At the DFT (PBEsol) level, Mg4RhPd2Au in R-3m shows a wavenumber of the lowest-lying optical phonon at the Brillouin zone centre (negative if imaginary) of 78.36 cm^-1.

According to DFT (PBEsol), Ti3Zn2Ga in P4/mmm ((001) in-plane biaxial strain of +0.75%) has a wavenumber of the lowest-lying optical phonon at the Brillouin zone centre (negative if imaginary) of 108.1 cm^-1.

According to SevenNet-l3i5 (machine-learned potential), TiFeB2 in Amm2 has a wavenumber of the lowest-lying optical phonon at the Brillouin zone centre (negative if imaginary) of 204.2 cm^-1.

At the r2SCAN meta-GGA level, ilmenite-type LiNbO3 in R-3 ((11-20) in-plane biaxial strain of -1%) shows a wavenumber of the lowest-lying optical phonon at the Brillouin zone centre (negative if imaginary) of 175.8 cm^-1.

At the MACE-MPA-0+D3(BJ) (machine-learned potential) level, ZrSn2S5Se in P3m1 (on the lattice of TiSn2S5Se) shows a wavenumber of the lowest-lying optical phonon at the Brillouin zone centre (negative if imaginary) of 27.55 cm^-1.

According to r2SCAN meta-GGA, Mg4HgSTe4 in R3m (fixed Cd4HgSTe4 cell) has a wavenumber of the lowest-lying optical phonon at the Brillouin zone centre (negative if imaginary) of 21.36 cm^-1.

According to AM05, Li3Tl in Fm-3m (at 3 GPa) has a wavenumber of the lowest-lying optical phonon at the Brillouin zone centre (negative if imaginary) of 225.2 cm^-1.

According to r2SCAN meta-GGA, MgSiO3 in C2/m has a wavenumber of the lowest-lying optical phonon at the Brillouin zone centre (negative if imaginary) of 154.4 cm^-1, an average κL at 300 K of 28.88 W/mK and an average κL at 300 K (isotopically pure) of 29.54 W/mK. Measurements on MgSiO3 (enstatite, Pbca) find a thermal conductivity of 4.47 W/(m K) (293 K).

At the PET-MAD-S 1.6 (machine-learned potential) level, ordered Ga0.2In0.8N in I-4m2 shows a wavenumber of the lowest-lying optical phonon at the Brillouin zone centre (negative if imaginary) of 81.49 cm^-1.

At the r2SCAN meta-GGA level, Al3P2As in P-4m2 (at 2 GPa) shows a wavenumber of the lowest-lying optical phonon at the Brillouin zone centre (negative if imaginary) of 81.79 cm^-1, an average κL at 300 K of 50.17 W/mK, a basal-plane (⊥ c) lattice thermal conductivity at T = 300 K of 59.31 W/mK, a c-axis κ_lat at 300 K of 31.90 W/mK and an average κL at 300 K (isotopically pure) of 50.17 W/mK.

According to DFT (PBEsol), Mg2CdZnTe4 in Cm (ε_[010] = -0.75%, uniaxial) has a wavenumber of the lowest-lying optical phonon at the Brillouin zone centre (negative if imaginary) of 32.42 cm^-1, an average ε∞ of 7.009 and a directionally averaged long-wavelength refractive index of 2.647.

According to HSE06 hybrid DFT, YTlSSe in P-6m2 has a wavenumber of the lowest-lying optical phonon at the Brillouin zone centre (negative if imaginary) of 31.63 cm^-1.

According to DFT (PBEsol), FeRhSi2 in P4/mmm has a wavenumber of the lowest-lying optical phonon at the Brillouin zone centre (negative if imaginary) of 116.2 cm^-1.

According to PET-OMat-S (machine-learned potential), TiRhPtIn in I-4m2 has a wavenumber of the lowest-lying optical phonon at the Brillouin zone centre (negative if imaginary) of 110.5 cm^-1.

According to SevenNet-l3i5 (machine-learned potential), KRbLi2ZrTe4 in P2 has a wavenumber of the lowest-lying optical phonon at the Brillouin zone centre (negative if imaginary) of 30.06 cm^-1.

At the DFT-LDA level, YSH in P63/mmc (+2% biaxial strain in the (11-20) plane) shows a wavenumber of the lowest-lying optical phonon at the Brillouin zone centre (negative if imaginary) of 125.2 cm^-1.